Calculated properties

compound & symmetry & case & theory & CBM effective mass [m_0] \\
\hline
ZnBa$_2$O$_3$ & #71 & +2% uniaxial strain along [100], other dimensions held & GLLB-SC & 0.49 \\